Calculated properties

- Ag(100)|NiO|NiO at −0.3% strain: VASP (PBE+U) electronic work function φ 3.51 eV, ordering energy 44.7 meV, interface separation work (W_sep) 0.431 J m-2